{"formula": "TaAl₃(110)", "sg": "I4/mmm", "case": "D022 structure, 16.3 Å slab, with a stepped cut in a cell of 5.42 × 8.50 Å", "expt.": "TaAl3 (phase not stated): work function 3 eV (1500 K, approximate)", "xc": "DFT (r2SCAN)", "work function Φ [eV]": 4.02}
{"formula": "Mo", "sg": "Im-3m", "case": "cleavage through a sheet of Li on Mo sites in the (100) plane, 2.52 Li per nm² or 1 per 4 primitive cells of the plane, neutral cell, cut between atomic planes 1.58 Å apart, with Li on the relaxed surface after cleaving", "xc": "DFT (r2SCAN)", "remark": "r2SCAN probably overstates the clean faces' magnetism", "work function Φ (of the face with Li) [eV]": 3.37}
{"formula": "VC(100)", "sg": "Fm3̄m", "case": "slab thickness 16.6 Å, 1×1 surface unit cell, geometry optimized, interplanar distance at the cut 2.07 Å, mixed V/C termination on both faces", "expt.": "VC (Fm-3m): work function 3.85 eV (298 K)", "xc": "DFT (r2SCAN)", "work function Φ [eV]": 4.27}
{"formula": "Hf(101̄0)", "sg": "P6₃/mmc", "case": "16.6 Å thick slab, relaxed (1×1) surface, cleaved between atomic layers 1.84 Å apart", "expt.": "Hf (Im-3m): work function 3.53 eV (above the allotropic transition point)", "xc": "DFT (r2SCAN)", "remark": "r2SCAN probably overstates the clean faces' magnetism", "work function Φ [eV]": 3.87}